formula  symmetry  system  functional  result
α-aluminum oxide  -  substitutional Zn on the Al site complexed with substitutional Zr on the Al site, charge +1, spin 1/2, about C1 symmetry, nucleus: Al with 6 O at 1.85 to 2.02 Å, 2.02 Å from the atom with the most spin  HSE06  aluminum-27 nuclear quadrupole coupling eQV_zz/h 4.04 MHz; EFG asymmetry parameter η 0.65; N↑ − N↓ in the atom's Voronoi cell -0.005 electrons; s-orbital spin population in the atom's PAW sphere -0.001 electrons; site-projected net spin of p character (PAW sphere) -0.002 electrons; atomic d spin population ρd (PAW sphere) -0.001 electrons
wurtzite AlN  P63mc  Mn on Al's site, charge -1, spin 5/2, about C3v symmetry, nucleus: Al with 4 N at 1.89 Å, 4.99 Å from the atom with the most spin  HSE06  aluminum-27 nuclear quadrupole coupling eQV_zz/h 0.63 MHz; N↑ − N↓ in the atom's Voronoi cell 0.002 electrons; s-orbital spin population in the atom's PAW sphere 0.001 electrons; site-projected net spin of p character (PAW sphere) 0.001 electrons